Simulation summary

aluminum arsenate (AlAsO4) (Cmmm), temperature: 300; r2SCAN meta-GGA; LTC in the direction of easiest heat flow at 300 K from the phonon Boltzmann equation at the r2SCAN level: 69.00 W/m·K; direction-averaged phonon thermal conductivity of the isotopically pure crystal at 300 K from the Boltzmann transport equation with r2SCAN: 49.04 W/m·K; fractional four-phonon contribution to the inverse lifetime of heat-carrying phonons at 300 K from Boltzmann transport theory at the r2SCAN level: 3.4 %; phonon MFP at 50% of cumulative κL at 300 K from the Boltzmann transport equation with r2SCAN: 68.6 nm; r2SCAN phonon thermal conductivity in the a direction at 300 K from Boltzmann transport theory: 25.75 W/m·K; phonon thermal conductivity along b at 300 K from r²SCAN Boltzmann transport calculations: 52.06 W/m·K
Y8Pt8O27 (Pmm2), temperature: 300, grain: 50; r2SCAN meta-GGA; LTC in the direction of easiest heat flow at 300 K from the phonon Boltzmann equation at the r2SCAN level: 14.68 W/m·K; direction-averaged phonon thermal conductivity of the isotopically pure crystal at 300 K from the Boltzmann transport equation with r2SCAN: 13.91 W/m·K; fractional four-phonon contribution to the inverse lifetime of heat-carrying phonons at 300 K from Boltzmann transport theory at the r2SCAN level: 3.1 %; phonon MFP at 50% of cumulative κL at 300 K from the Boltzmann transport equation with r2SCAN: 167.6 nm; r2SCAN phonon thermal conductivity in the a direction at 300 K from Boltzmann transport theory: 14.68 W/m·K; phonon thermal conductivity along b at 300 K from r²SCAN Boltzmann transport calculations: 13.51 W/m·K
Cs4BaSr3Sb3AsO12 (P3); r2SCAN meta-GGA; LTC in the direction of easiest heat flow at 300 K from the phonon Boltzmann equation at the r2SCAN level: 1.41 W/m·K
Ag2CdSiTe4 (I-4), temperature: 300; r2SCAN meta-GGA; LTC in the direction of easiest heat flow at 300 K from the phonon Boltzmann equation at the r2SCAN level: 1.03 W/m·K; direction-averaged phonon thermal conductivity of the isotopically pure crystal at 300 K from the Boltzmann transport equation with r2SCAN: 1.04 W/m·K; fractional four-phonon contribution to the inverse lifetime of heat-carrying phonons at 300 K from Boltzmann transport theory at the r2SCAN level: 27.3 %; phonon MFP at 50% of cumulative κL at 300 K from the Boltzmann transport equation with r2SCAN: 64.7 nm; r2SCAN phonon thermal conductivity in the a direction at 300 K from Boltzmann transport theory: 1.02 W/m·K; phonon thermal conductivity along b at 300 K from r²SCAN Boltzmann transport calculations: 1.02 W/m·K
CaBeO2 (P3_121), temperature: 300, grain: 20; r2SCAN meta-GGA; LTC in the direction of easiest heat flow at 300 K from the phonon Boltzmann equation at the r2SCAN level: 10.57 W/m·K; direction-averaged phonon thermal conductivity of the isotopically pure crystal at 300 K from the Boltzmann transport equation with r2SCAN: 9.44 W/m·K; fractional four-phonon contribution to the inverse lifetime of heat-carrying phonons at 300 K from Boltzmann transport theory at the r2SCAN level: 3.7 %; phonon MFP at 50% of cumulative κL at 300 K from the Boltzmann transport equation with r2SCAN: 47.1 nm; r2SCAN phonon thermal conductivity in the a direction at 300 K from Boltzmann transport theory: 8.77 W/m·K; phonon thermal conductivity along b at 300 K from r²SCAN Boltzmann transport calculations: 8.77 W/m·K
CuZnAuSiTe4 (I-4), temperature: 300; r²SCAN+rVV10; LTC in the direction of easiest heat flow at 300 K from the phonon Boltzmann equation at the r2SCAN level: 1.71 W/m·K; direction-averaged phonon thermal conductivity of the isotopically pure crystal at 300 K from the Boltzmann transport equation with r2SCAN: 1.59 W/m·K; fractional four-phonon contribution to the inverse lifetime of heat-carrying phonons at 300 K from Boltzmann transport theory at the r2SCAN level: 24.7 %; phonon MFP at 50% of cumulative κL at 300 K from the Boltzmann transport equation with r2SCAN: 37.4 nm; r2SCAN phonon thermal conductivity in the a direction at 300 K from Boltzmann transport theory: 1.71 W/m·K; phonon thermal conductivity along b at 300 K from r²SCAN Boltzmann transport calculations: 1.71 W/m·K
Cs2Hg2ZnSnSb4 (C222), temperature: 300; r2SCAN meta-GGA; LTC in the direction of easiest heat flow at 300 K from the phonon Boltzmann equation at the r2SCAN level: 0.36 W/m·K; direction-averaged phonon thermal conductivity of the isotopically pure crystal at 300 K from the Boltzmann transport equation with r2SCAN: 0.26 W/m·K; fractional four-phonon contribution to the inverse lifetime of heat-carrying phonons at 300 K from Boltzmann transport theory at the r2SCAN level: 19.7 %; phonon MFP at 50% of cumulative κL at 300 K from the Boltzmann transport equation with r2SCAN: 3.7 nm; r2SCAN phonon thermal conductivity in the a direction at 300 K from Boltzmann transport theory: 0.28 W/m·K; phonon thermal conductivity along b at 300 K from r²SCAN Boltzmann transport calculations: 0.13 W/m·K
Be2PdSe2S (P-4m2), temperature: 300; r2SCAN meta-GGA; LTC in the direction of easiest heat flow at 300 K from the phonon Boltzmann equation at the r2SCAN level: 26.83 W/m·K; direction-averaged phonon thermal conductivity of the isotopically pure crystal at 300 K from the Boltzmann transport equation with r2SCAN: 22.19 W/m·K; fractional four-phonon contribution to the inverse lifetime of heat-carrying phonons at 300 K from Boltzmann transport theory at the r2SCAN level: 6.6 %; phonon MFP at 50% of cumulative κL at 300 K from the Boltzmann transport equation with r2SCAN: 72.5 nm; r2SCAN phonon thermal conductivity in the a direction at 300 K from Boltzmann transport theory: 26.83 W/m·K; phonon thermal conductivity along b at 300 K from r²SCAN Boltzmann transport calculations: 26.83 W/m·K